When HfSnPtSe6 (space group R3) (at 1 GPa) is calculated with HSE06+D3, the computed min. direct gap is 1.856 eV.
We ran GGA-PBEsol on the cesium niobium oxide Cs3NbO4 (space group I-42m, No. 121) and found that its electron effective mass is 0.50 m₀.
We ran vdW-DF3-opt1 on intermetallic Ti2ReGa2 (space group P4/mbm, No. 127) and found that its E_f is -0.43 eV atom⁻¹.
We ran r2SCAN meta-GGA on MgAl2Se2Te2 (space group C2, No. 5) and found that its E_f is -0.93 eV atom⁻¹.